PBE0-D3(BJ) gives the gas-phase reaction GaMe2I → GaMe2 + I a length of the Ga-I bond to the dissociating ligand before dissociation of 2.520 Å, a total Wiberg-Mayer bond order to the leaving ligand of 1.07, a relaxed force constant (1/compliance constant) of the scissile bond of 142 N/m, a sum of Bader atomic charges over the leaving ligand in the reactant of -0.52 e and a De to unrelaxed fragments of 371 kJ/mol.